DFT results

When Si-Si cleavage by OH⁻(aq) in silicon modeled as the SiH3-SiH3 cluster (3 extra explicit H2O, [etchant] = 1 M, associative pathway) is calculated with ωB97M-V/SMD//B3LYP-D4 (remark: this method missed its lab check), the electronic energy of the post-reactive complex measured from the reactants at infinite separation is -128.4 kJ mol⁻¹.
We ran ωB97M-V/SMD//B3LYP-D4 on the aqueous cleavage of the Si-Si bond of SiH-Si at a corner of a ten-atom cage cut from silicon and capped with H, as on a (111) face (a cluster model of silicon) by water (3 further explicit waters, in pure water, associative path) (remark: this method missed its lab check) and found that its electronic energy of the post-reactive complex measured from the reactants at infinite separation is -61.5 kJ mol⁻¹.